First-principles data

[PBEsol] orthorhombic ordered Ba0.5Sr0.5TiO3 (Pmm2, No. 25), (100) plane strained biaxially by +1%, remaining dimensions unchanged: mean distance to the nearest neighbour = 2.077 Å, shortest distance from O to its first shell of neighbours = 1.849 Å, longest distance from O to its first shell of neighbours = 2.030 Å
[LDA] Br2 Ca2 Cu1 O2, two-dimensional (2D) nanosheet, under an in-plane biaxial strain of +0.8%: work function = 5.69 eV
[vdW-DF-cx] monoclinic ordered W0.5Mo0.5PAs (Cm, No. 8): volume = 16.0 Å³ per atom
[PBE] Bi1 Sb1 Se1 Te2, two-dimensional (2D) nanosheet, under an in-plane biaxial strain of +1.5%: mean electron mass = 0.09 electron masses
[PBEsol] delta′-niobium nitride (P63/mmc, No. 194), biaxial ε_∥ = +1%, (0001) plane: density of states within about 0.2 eV of the Fermi level = 0.217 states/eV per atom, mean Fermi velocity = 4.770 10⁵ m/s, energy relative to the unstrained cell = 4.684 meV/atom, mean in-plane stress, positive in tension = 7.196 GPa
[PET-MAD-S 1.6 (machine-learned potential)] rhombohedral ordered AgTa0.5Nb0.5O3 (R3, No. 146), biaxial ε_∥ = +3%, (0001) plane: energy relative to the unstrained cell = 16.11 meV/atom, mean in-plane stress, positive in tension = 6.599 GPa
[r²SCAN] I2 Nb1 S1, two-dimensional (2D) nanosheet (remark: doubtful): mean electron mass = 0.33 electron masses
[r2SCAN+rVV10] hexagonal N3 Nb1 Ta2 (P-6, No. 174), biaxial ε_∥ = -1%, (10-10) plane: calculated band gap = 0.00 eV
[LDA] CuIn (P4/mmm), started as Cmmm (remark: doubtful: it includes the strain energy of another functional's geometry): energy of formation = 0.12 eV per atom
[LDA] monoclinic Cs2 Se3 Sn1 (C2/m, No. 12) (remark: doubtful): mean electron mass = 0.32 electron masses
[PBE] monoclinic Ni2 Pd2 Pt1 Si3 (Pm, No. 6): density of states within about 0.2 eV of the Fermi level = 0.459 states/eV per atom
[PBE+D3(BJ)] Ta3NbS8 (Pmm2), -1% biaxial strain in the (010) plane: longest distance from Ta to its first shell of neighbours = 2.464 Å, strain normal to the (010) plane = 0.341 %
[GFN1-xTB (tight binding)] orthorhombic ordered Ge0.625Sn0.375 (Pmm2, No. 25): volume = 27.1 Å³ per atom
[GFN1-xTB (tight binding)] trigonal Al1 Ga1 In1 P3 (P3m1, No. 156), biaxial ε_∥ = -2%, (0001) plane: volume = 22.6 Å³ per atom
[PBE] monoclinic Ir1 Pt1 Si2 (P21/m, No. 11): density of states within about 0.2 eV of the Fermi level = 0.131 states/eV per atom
[LDA] Na2ZnSe2 (Ibam): mean electron mass = 0.17 electron masses